formula; system; method; remark; result
Nb impurity in the Σ5 (001) twist GB of bcc Mo; area per solute atom of 0.99 nm²; RPBE; the same calculation in r2SCAN missed its lab check; segregation energy from a substitutional site in bulk Mo (negative if bound) (most stable site) -0.12 eV
pristine TiN(100); ordered monolayer of the phosphonic acid C10H6F17O3P (R-PO(OH)2 → RPO3H* + ½ H2, R = 1H,1H,2H,2H-perfluorodecyl), coverage 3.74 molecules nm⁻², 2 per surface cell; optB88-vdW on rev-vdW-DF2 geometries; "not checked against measurements; noisy by about 0.05 eV"; work function of the uncoated surface 3.19 eV
otherwise clean Si(001)-2×1, with one Sn atom just under the site; reaction H* + H* → H2(g) (recombinative desorption) at the two atoms of one dimer (Si-H and Si-H), 2.36 nm² cell; RPBE//r2SCAN+rVV10; not checked against measurements; "reaction energy (to the separated products) 1.65 eV; reaction energy (to the adsorbed products, before desorption) 1.67 eV; desorption energy of the gaseous product -0.02 eV"
amorphous SiO₂ with 4.1×10¹⁴ OH/cm²; "reaction O-H* + MoF6 → O-MoF5* + HF at a full inhibitor layer of butylphosphonic acid (bound by BuPO3H2 + OH* → PC4H10O3* + H2O; 3.4 per nm²), supercell area 1.45 nm², p_gas = 10 Pa"; transition-state theory on rev-vdW-DF2//r2SCAN+rVV10; "not checked against measurements; one patch of a glass that a learned potential made; the slab has a lower form; with estimated vibrations"; log10 of the rate constant of the reaction from the adsorbed state in s⁻¹ (400 °C) -6.5
clean Co(0001) surface; "C atom (in C6H15NSi; bonded to 3 H and C; one of 4 alike) of reacted SiH3(NiPr2) (split into C6H15NSi (on Co) and 2 × H (on Co)), θ = 1.19 nm⁻²"; r2SCAN+rVV10; other products may be lower; "bond length C-H 1.09 Å; bond length C-C 1.52 Å; height above the adsorbate-free surface's top heavy atom 4.5 Å"
O-site N in amorphous In-Zn mixed oxide ([In]:[Zn] = 1:3); O site originally coordinated by three Zn (1.93, 1.96, 2.19 Å) and one In (2.17 Å); DD-PBE0; "a learned potential made the glass; not checked against measurements, and a related check on crystals missed; a single hole may be bound too weakly; one site in one model"; "transition level below conduction band (+1/0) 0.63 eV; transition level below conduction band (0/-1) 0.86 eV; transition level above valence band (+1/0) 2.15 eV; transition level above valence band (0/-1) 1.92 eV"
manganese–iron neutral-atom pair in isolation; lowest-energy state found, separate α and β spatial orbitals; scalar-relativistic MP2; "less sure, as one determinant describes the pair poorly; unlike r2SCAN's"; "net number of unpaired spins (1.3 Å apart) 1; net number of unpaired spins (1.4 Å apart) 1; net number of unpaired spins (1.5 Å apart) 1"
cyclo[C(CH₃)(O)CHCHCHCH]* → CH₃C(O)CHCHCHCH* on Rh(211); -; harmonic transition-state theory on RPBE//rev-vdW-DF2; -; "log10 of the forward rate constant in s⁻¹ (200 °C) 4.4; log10 of the forward rate constant in s⁻¹ (300 °C) 6.0; log10 of the forward rate constant in s⁻¹ (400 °C) 7.1; log10 of the backward rate constant in s⁻¹ (300 °C) 2.0"